We ran one-shot HSE06 on r2SCAN+rVV10 orbitals and geometries on a freestanding HfO2 membrane with (100) faces and 6 cation layers, derived from the centrosymmetric Pbcn polymorph (Miller indices referred to a 4.9 × 5.7 × 5.2 Å cell, under +1.5% biaxial strain, clean surfaces) (remark: not checked against measurements) and found that its specific surface energy (mean of both faces, relative to the equally strained crystal) is 1.81 J/m², its E_rel (ref. bulk m-phase, P21/c, at zero strain) is 646.8 meV per cation and its ΔE_bulk of the parent crystal at the same strain vs. the strain-free m-phase (P21/c) is 71.6 meV per cation.
We ran r2SCAN on r2SCAN+rVV10 geometries on a T-phase (P42/nmc) ZrO2 (110) film with 12 layers of metal ions and vacuum on both sides (pristine surface, indexed using lattice parameters 3.6, 3.6 and 5.2 Å) (remark: not checked against measurements; it may have no barrier to the lower form; only metastable) and found that its specific surface energy (mean of both faces) is 1.70 J/m², its ΔE vs. bulk monoclinic (P21/c) is 313.1 meV per cation and its absolute vacuum-level difference between the two surfaces is 0.01 eV.
When a free-standing (101) film of 12 cation layers cut from polar orthorhombic (Pca21) Hf0.5Zr0.5O2 (polar axis c, Hf and Zr in alternate planes, with 1 × (F⁻ added on the positive face and O replaced by F on the negative face) per 37 Å² cell) is calculated with one-shot HSE06 on r2SCAN+rVV10 orbitals and geometries (remark: not checked against measurements), the specific surface energy (mean of both faces, relative to the crystal and free HF and H2O at 0 K) is 0.97 J/m², the E_rel w.r.t. bulk monoclinic P21/c, HF(g) and H2O(g) at 0 K is 251.8 meV per cation, the energy of the parent bulk crystal relative to the bulk monoclinic (P21/c) phase is 66.1 meV per cation, the reaction energy ΔE_r of the bare film with HF, releasing H2O, per pair of charges placed on the faces (negative if exothermic) is -4.278 eV and the change in ionization potential relative to the bare film (from the bulk VBM, averaged over both surfaces) is 0.50 eV.